DFT results

At the r²SCAN+rVV10 level, a freestanding Hf<sub>0.5</sub>Zr<sub>0.5</sub>O<sub>2</sub> membrane with (110) faces and 6 cation layers, derived from the tetragonal P42/nmc polymorph (indexed with a = 3.6 Å, b = 3.6 Å, c = 5.2 Å, alternating Hf/Zr layers, coverage of 1 NH<sub>3</sub> per 26 Å² surface cell on each side) (remark: the same calculation in HSE06 missed its lab check; it may have no barrier to the lower form; sensitive to the arrangement of H; only metastable; the k-mesh can miss a band edge) shows an ionization energy from the bulk VBM averaged over both surfaces of 6.71 eV.
At the HSE06 on r²SCAN+rVV10 geometries level, a free-standing HfO<sub>2</sub> slab (parent phase: antipolar orthorhombic Pbca, orientation: (100), cation layers: 6) (indexed to lattice parameters 10.0, 5.2 and 5.0 Å, both faces N-substituted, each with 1 × (2 N for 3 O) per 26 Å² cell) (remark: this method missed its lab check; the k-mesh can miss a band edge) shows an ionization energy from the bulk VBM averaged over both surfaces of 8.41 eV.
At the HSE06 on r²SCAN+rVV10 geometries level, a vacuum-separated ZrO<sub>2</sub> (111) slab containing 3 cation layers and constructed from the monoclinic structure (space group P21/c) (4 H<sub>2</sub>O(ads) per side per cell, cell area 49 Å²) (remark: this method missed its lab check; sensitive to the arrangement of H; the k-mesh can miss a band edge) shows an ionization energy from the bulk VBM averaged over both surfaces of 7.08 eV.